{"compound": "ionization equilibrium [Au(SO4)(H2O)]⁻ ⇌ H⁺ + [Au(SO4)(OH)]²⁻ in water", "system": "ligand, in any protonation state: sulfate", "method": "r²SCAN-D4/SMD//B3LYP-D4 with 12 explicit outer waters", "remark": "the same calculation in ωB97M-V/SMD missed its lab check; the method's mean absolute error on like measurements is 2.6 log units", "−log K_a at 25 °C": 8.0}